r2SCAN+rVV10 gives La4SiSbTe2 in P2/m a volume of 33.4 Å³ per atom.
DFT-r2SCAN predicts that As<sub>6</sub>Ru<sub>7</sub>Zr<sub>4</sub> in Im-3m (remark: metallic, and in good metals electrons carry most of the heat) has a bulk over shear modulus of 2.16, a longitudinal sound speed of 5.94 km/s, a transverse sound speed of 3.18 km/s, a mean sound speed of 3.55 km/s, a Debye temperature of 421 K and a minimum lattice thermal conductivity of 1.1 W/(m K).
r2SCAN+U predicts that CeGa<sub>2</sub>I<sub>6</sub>In in R3 has a sizes of spin moments (with spin-orbit coupling, Ce) of 1.02 μB and a net spin moment (with spin-orbit coupling) of 0.99 μB per formula unit.
r2SCAN+rVV10 predicts that Br<sub>4</sub>F<sub>2</sub>Rb<sub>2</sub>Re in C2/m has a field gradient Vzz (Rb) of -2.43 ×10²¹ V/m², a field gradient's asymmetry (Rb) of 0.84, a quadrupole coupling size (Rb) of 7.86 MHz, a highest NQR line (Rb) of 4.37 MHz, a field gradient Vzz (Re) of -24.1 ×10²¹ V/m² and a field gradient's asymmetry (Re) of 0.03.
r2SCAN shifted to the HSE06 gap gives Li<sub>2</sub>MnO<sub>6</sub>Po in Pnn2 an onset of direct absorption at 1 per μm of 2.90 eV, a calculated onset above band gap of 0.15 eV, an onset of direct absorption at 10 per μm of 3.12 eV, a direct absorption at 589 nm of 0.00 per μm and an efficiency of an ideal solar cell 0.5 μm thick by direct absorption of 5.5 %.
DFT-r2SCAN predicts that Ti2Co2Au in P4/mbm has a largest spin moment within a sphere of 0.71 μB, a mean spin splitting in the top 1 eV of filled states of 0.048 eV, a mean spin splitting in the bottom 1 eV of empty states of 0.065 eV and a largest spin polarisation of a current of 49 %.
r2SCAN+U gives Cr<sub>3</sub>(PO<sub>4</sub>)<sub>2</sub> (chromium(II) phosphate) in P2<sub>1</sub>/c an elastic constant (C44) of 33.5 GPa, an elastic constant (C55) of 29.2 GPa, an elastic constant (C66) of 60.9 GPa, an elastic constant (C15) of 1.0 GPa, an elastic constant (C25) of -1.1 GPa and an elastic constant (C35) of 11.8 GPa.
DFT-r2SCAN gives Eu<sub>3</sub>LaO<sub>16</sub>V<sub>4</sub> in C222 a magnetisation of 0.61 T.
r2SCAN shifted to the HSE06 gap predicts that K<sub>3</sub>La<sub>2</sub>NdO<sub>6</sub> in C2/m (remark: 4f levels left out) has an onset of direct absorption at 1 per μm of 5.22 eV, a calculated onset above band gap of 0.02 eV, an onset of direct absorption at 10 per μm of 5.56 eV, a direct absorption at 589 nm of 0.00 per μm and an efficiency of an ideal solar cell 0.5 μm thick by direct absorption of 0.0 %.
DFT-HSE06 predicts that C<sub>20</sub>H<sub>28</sub>Na<sub>2</sub>O<sub>26</sub>Zn in C2/m has a calculated band gap of 3.56 eV.
r2SCAN+rVV10 gives Au<sub>2</sub>K<sub>8</sub>O<sub>3</sub> in C2/m a formation energy of -0.84 eV per atom.
DFT-r2SCAN predicts that Cu<sub>2</sub>Ga<sub>7</sub>Y<sub>3</sub> in R-3m has a states at the Fermi level per eV per atom of its element (Y 4d) of 0.65, a states at the Fermi level per eV per atom of its element (Cu 3d) of 0.057, a states at the Fermi level per eV per atom of its element (Ga 4s) of 0.023 and a states at the Fermi level per eV per atom of its element (Ga 4p) of 0.16.